Computed values

When CuNi2Al3 intermetallic in P4/mmm, No. 123 is calculated with LDA (remark: doubtful: it includes the strain energy of another functional's geometry), the formation energy is -0.56 eV/atom.

We ran PBEsol on Cd3HgSe4 in P-43m and found that its formation energy is -0.47 eV/atom.

When mercury magnesium zinc selenide (Hg3MgZn3Se7) in P1, No. 1 is calculated with PBEsol, the formation energy is -0.54 eV/atom.

We ran r²SCAN on SnHgAg2Se2Te2 in Fmm2, No. 42 and found that its formation energy is -0.23 eV/atom.

When AgCu2RbTeSe in Cm, No. 8 is calculated with PBEsol, the formation energy is -0.29 eV/atom.

When Sn2TaS2Se4 in P3m1, No. 156 is calculated with PBEsol (remark: doubtful: it includes the strain energy of another functional's geometry), the formation energy is -0.46 eV/atom.

We ran r²SCAN on Au2In2TeSe3 in C2 and found that its formation energy is -0.37 eV/atom.

We ran HSE06 on GaIn4As3Sb2 in R3m and found that its formation energy is -0.30 eV/atom.

We ran LDA on Ga2SSe2 in I4_1md, No. 109 and found that its formation energy is -0.57 eV/atom.

We ran PET-OMat-S (machine-learned potential) on BaAgAl intermetallic in P4/nmm, No. 129 and found that its formation energy is -0.20 eV/atom.

When rubidium lithium iodide (Rb3LiI8) in Cm, No. 8 is calculated with rev-vdW-DF2 (remark: doubtful: it includes the strain energy of another functional's geometry), the formation energy is -1.22 eV/atom.

We ran r²SCAN on indium gallium aluminum phosphide (In2GaAl2P5) in I-4m2, No. 119 and found that its formation energy is -0.53 eV/atom.

We ran PBEsol on ScRuGa intermetallic in Cmcm, No. 63 and found that its formation energy is -0.56 eV/atom.

We ran PBEsol on NbRu3RhAl3 intermetallic in Amm2, No. 38 and found that its formation energy is -0.73 eV/atom.

We ran HSE06 on LaSc3 intermetallic in Cmmm, No. 65 and found that its formation energy is 0.10 eV/atom.

We ran HSE06+D3(BJ) on Ga3AlS4F4 in P3m1, No. 156 and found that its formation energy is -1.76 eV/atom.